{"formula": "diamond cubic Si", "sg": "Fd-3m", "case": "(001) surface, 9.6 Å film, hydrogen-capped", "xc": "DFT (PBE)", "surface energy referenced to the bulk and molecular H2 [J/m²]": 0.467}
{"formula": "(110)-oriented 3C-SiC surface", "case": "4.6-Å-thick slab passivated with hydrogen", "xc": "DFT (PBEsol)", "surface energy referenced to the bulk and molecular H2 [J/m²]": -0.033}
{"formula": "(11-20)-oriented rhombohedral SnSiGe2 surface", "sg": "R3m", "case": "8.4-Å-thick slab passivated with hydrogen", "xc": "DFT (PBE)", "surface energy referenced to the bulk and molecular H2 [J/m²]": 0.235}
{"formula": "4H-Ge", "sg": "P63/mmc", "case": "(10-10) surface, 10.4 Å film, hydrogen-capped", "xc": "DFT (r2SCAN)", "surface energy referenced to the bulk and molecular H2 [J/m²]": 0.311}
{"formula": "(0001)-oriented rhombohedral SnGe surface", "sg": "R-3m", "case": "21.2-Å-thick slab passivated with hydrogen", "xc": "MACE-MPA-0 (machine-learned potential)", "surface energy referenced to the bulk and molecular H2 [J/m²]": 0.306}
{"formula": "(11-20)-oriented rhombohedral Sn2GeSi surface", "sg": "R3m", "case": "6.4-Å-thick slab passivated with hydrogen", "xc": "PBE+D3", "surface energy referenced to the bulk and molecular H2 [J/m²]": 0.433}
{"formula": "(010)-oriented orthorhombic SiGe surface", "sg": "Pmm2", "case": "21.8-Å-thick slab passivated with hydrogen", "xc": "SevenNet-l3i5 (machine-learned potential)", "surface energy referenced to the bulk and molecular H2 [J/m²]": 0.295}
{"formula": "lonsdaleite (C)", "sg": "P63/mmc", "case": "(0001) surface plane, 6.2-Å-thick slab passivated with hydrogen", "xc": "DFT (PBEsol)", "surface energy referenced to the bulk and molecular H2 [J/m²]": -0.975}
{"formula": "SnSi5", "sg": "Imm2", "case": "(010) surface, 11.9 Å film, hydrogen-capped", "xc": "DFT (PBEsol)", "surface energy referenced to the bulk and molecular H2 [J/m²]": 0.187}
{"formula": "SnGeSi4", "sg": "Cm", "case": "(010) surface, 8.0 Å film, hydrogen-capped", "xc": "DFT (PBEsol)", "surface energy referenced to the bulk and molecular H2 [J/m²]": 0.224}
{"formula": "Si2GeSn", "sg": "P3m1", "case": "(11-20) surface, 8.2 Å film, hydrogen-capped", "xc": "DFT (LDA)", "remark": "doubtful: it includes the strain energy of another functional's geometry", "surface energy referenced to the bulk and molecular H2 [J/m²]": 0.162}
{"formula": "SnGeSi", "sg": "C2/m", "case": "(110) surface, 7.9 Å film, hydrogen-capped", "xc": "DFT (PBEsol)", "surface energy referenced to the bulk and molecular H2 [J/m²]": 0.435}
{"formula": "(100)-oriented orthorhombic SiSn surface", "sg": "Ama2", "case": "4.2-Å-thick slab passivated with hydrogen", "xc": "PET-OMat-S (machine-learned potential)", "surface energy referenced to the bulk and molecular H2 [J/m²]": 0.117}
{"formula": "(010)-oriented orthorhombic Sn3GeSi2 surface", "sg": "Imm2", "case": "4.3-Å-thick slab passivated with hydrogen", "xc": "DFT (PBE)", "surface energy referenced to the bulk and molecular H2 [J/m²]": 0.313}
{"formula": "(001)-oriented monoclinic Ge2Si3 surface", "sg": "C2/m", "case": "10.6-Å-thick slab passivated with hydrogen", "xc": "DFT (PBEsol)", "surface energy referenced to the bulk and molecular H2 [J/m²]": 0.462}
{"formula": "(010)-oriented orthorhombic SnSi2Ge3 surface", "sg": "Imm2", "case": "6.0-Å-thick slab passivated with hydrogen", "xc": "SevenNet-0 (machine-learned potential)", "surface energy referenced to the bulk and molecular H2 [J/m²]": 0.062}
{"formula": "(100)-oriented orthorhombic Si3Ge2Sn surface", "sg": "Imm2", "case": "4.1-Å-thick slab passivated with hydrogen", "xc": "DFT (PBEsol)", "remark": "doubtful: it includes the strain energy of another functional's geometry", "surface energy referenced to the bulk and molecular H2 [J/m²]": 0.252}
{"formula": "(100)-oriented orthorhombic Ge2Si surface", "sg": "Pmn21", "case": "3.9-Å-thick slab passivated with hydrogen", "xc": "rev-vdW-DF2", "remark": "doubtful: it includes the strain energy of another functional's geometry", "surface energy referenced to the bulk and molecular H2 [J/m²]": 0.370}
{"formula": "(10-10)-oriented trigonal SnSi3 surface", "sg": "P-3m1", "case": "7.0-Å-thick slab passivated with hydrogen", "xc": "revTPSS", "remark": "doubtful: it includes the strain energy of another functional's geometry", "surface energy referenced to the bulk and molecular H2 [J/m²]": 0.091}